First-principles data

Task: estimate the r2SCAN+rVV10 result for the band of the bend of SiH bonded to three Si (16 modes per cell) on Si(100)-(2×1)-H phase with all dimers doubly occupied as H–Si–Si–H (A_cell = 1.2 nm²).
Answer: harmonic wavenumber of the lowest mode in the band 597 cm⁻¹ and harmonic vibrational frequency of the band's highest mode 641 cm⁻¹

Q: What does r2SCAN+rVV10 give for the band of the rock of CH3 bonded to N (mixed with the antisymmetric Hf-N stretch of N bonded to two C and Hf; the 3rd highest in wavenumber of 3 such; 2 modes per cell) at the reacting site after the step N-H* + Hf(NMe2)4 → N-Hf(NMe2)3* + HNMe2 on NH2/NH-terminated β-Si3N4(0001) (6.0 NH2 nm⁻², 6.0 NH nm⁻²) (A_cell = 1.5 nm²) (remark: such values missed their lab check in r2SCAN+rVV10; the product may have lower forms)?
A: The harmonic wavenumber of the lowest mode in the band is 513 cm⁻¹ and the harmonic vibrational frequency of the band's highest mode is 521 cm⁻¹.

Task: estimate the r2SCAN+rVV10 result for the band of the rock of CH3 bonded to N (mixed with the bend of CH bonded to two C and Hf; the 3rd highest in wavenumber of 3 such; 4 modes per cell) at the reacting site after the step O-H* + HfCp(NMe2)3 → O-Hf(C5H5)(NMe2)2* + HNMe2 on α-cristobalite SiO2(101) with a single-silanol density of 4.9 nm⁻² (A_cell = 1.6 nm²) (remark: such values missed their lab check in r2SCAN+rVV10; the product may have lower forms).
Answer: harmonic wavenumber of the lowest mode in the band 1071 cm⁻¹ and harmonic vibrational frequency of the band's highest mode 1105 cm⁻¹

Q: What does r2SCAN+rVV10 give for the band of the O-H stretch of OH bonded to three Mg (6 modes per cell) at the reacting site before the step O-H* + HfCl4 → O-HfCl3* + HCl on hydroxylated MgO(111), with 13.1 bridging OH per nm² (A_cell = 0.9 nm²) (remark: such values missed their lab check in r2SCAN+rVV10)?
A: The harmonic wavenumber of the lowest mode in the band is 3899 cm⁻¹ and the harmonic vibrational frequency of the band's highest mode is 3904 cm⁻¹.

Task: estimate the r2SCAN+rVV10 result for the band of the Al-O stretch of OH bonded to two Al (mixed with the bend of OH bonded to two Al; motion of the slab's own bonds; 5 modes per cell) at the reacting site before the step O-H* + O-HfCl3* → (O)2HfCl2* + HCl (earlier: HfCl4 binds at O-H and loses Cl as HCl) on hydroxylated α-Al2O3(0001) slab bearing 15.3 bridging OH per square nanometer of surface (A_cell = 1.4 nm²) (remark: such values missed their lab check in r2SCAN+rVV10; less sure, as it couples to atoms that were held).
Answer: harmonic wavenumber of the lowest mode in the band 671 cm⁻¹, harmonic vibrational frequency of the band's highest mode 711 cm⁻¹, vibrational wavenumber (harmonic, probing field normal to the surface) 703 cm⁻¹ and harmonic IR band position for light polarized parallel to the surface 697 cm⁻¹

Task: estimate the r2SCAN+rVV10 result for the band of the wag of NH2 bonded to Al and Hf (mixed with the twist of NH2 bonded to Al and Hf; 2 modes per cell) at the reacting site after the step N-H* + Hf(NEtMe)4 → N-Hf(NEtMe)3* + HNEtMe on AlN(10-10) with 1 ML NH2 atop surface Al and 1 ML H atop surface N (one per site) (A_cell = 0.9 nm²) (remark: noisy force constants; the product may have lower forms).
Answer: harmonic wavenumber of the lowest mode in the band 847 cm⁻¹ and harmonic vibrational frequency of the band's highest mode 877 cm⁻¹

Q: What does r2SCAN+rVV10 give for the band of the Ge-H stretch of GeH bonded to three Ge (8 modes per cell) on Ge(100)-(2×1)-H phase with all dimers doubly occupied as H–Ge–Ge–H (A_cell = 1.3 nm²)?
A: The harmonic wavenumber of the lowest mode in the band is 2051 cm⁻¹, the harmonic vibrational frequency of the band's highest mode is 2071 cm⁻¹, the vibrational wavenumber (harmonic, probing field normal to the surface) is 2071 cm⁻¹ and the harmonic IR band position for light polarized parallel to the surface is 2055 cm⁻¹.

Task: estimate the r2SCAN+rVV10 result for the band of the C-H stretch of CH bonded to three C (mixed with the motion of the slab's own bonds; 16 modes per cell) on H-terminated diamond(111) (one H per surface C atom) (A_cell = 0.9 nm²).
Answer: harmonic wavenumber of the lowest mode in the band 2915 cm⁻¹ and harmonic vibrational frequency of the band's highest mode 2949 cm⁻¹

Task: estimate the r2SCAN+rVV10 result for the band of the umbrella of CH3 bonded to Si (3 modes per cell) at the reacting site after the step O-H* + SiMe3(NMe2) → O-SiMe3* + HNMe2 on hydroxylated monoclinic HfO2(001) slab carrying 7.6 bridging OH groups per square nanometer (A_cell = 1.1 nm²) (remark: such values missed their lab check in r2SCAN+rVV10; the product may have lower forms).
Answer: harmonic wavenumber of the lowest mode in the band 1250 cm⁻¹, harmonic vibrational frequency of the band's highest mode 1263 cm⁻¹, vibrational wavenumber (harmonic, probing field normal to the surface) 1262 cm⁻¹ and harmonic IR band position for light polarized parallel to the surface 1253 cm⁻¹

Q: What does r2SCAN+rVV10 give for the band of the bend of GeH bonded to Ge and two Si (mixed with the bend of GeH bonded to two Ge and Si; 4 modes per cell) on hydrogen-covered (100) face of Si0.5Ge0.5 (2×1 phase, one H bound to each dimer atom) (A_cell = 1.2 nm²) (remark: one random arrangement of the alloy)?
A: The harmonic wavenumber of the lowest mode in the band is 552 cm⁻¹ and the harmonic vibrational frequency of the band's highest mode is 566 cm⁻¹.

Q: What does r2SCAN+rVV10 give for the band of the bend of SiH bonded to three C (6 modes per cell) at the reacting site before the step SiH4(g) → SiH3* + H* (at two bonded surface atoms (bare Si and bare C)) on otherwise hydrogen-terminated 4H-SiC(11-20) surface (A_cell = 1.1 nm²) (remark: less sure, as it couples to atoms that were held)?
A: The harmonic wavenumber of the lowest mode in the band is 771 cm⁻¹, the harmonic vibrational frequency of the band's highest mode is 843 cm⁻¹, the vibrational wavenumber (harmonic, probing field normal to the surface) is 787 cm⁻¹ and the harmonic IR band position for light polarized parallel to the surface is 803 cm⁻¹.

Task: estimate the r2SCAN+rVV10 result for the band of the antisymmetric Si-H stretch of SiH3 bonded to Si (4 modes per cell) at the reacting site after the step Si2H6(g) → SiH3* + SiH3* (at the two atoms of one dimer (bare Si and bare Si)) on otherwise H-terminated Si0.25Ge0.75(001)-(2×1) (A_cell = 2.5 nm²) (remark: the product may have lower forms).
Answer: harmonic wavenumber of the lowest mode in the band 2205 cm⁻¹ and harmonic vibrational frequency of the band's highest mode 2211 cm⁻¹